First-principles data

Task: estimate the GGA-PBEsol result for the (010) facet of orthorhombic LiNd2O3H (space group Immm) (5.5 Å film).
Answer: largest spin moment on one atom 2.858 μB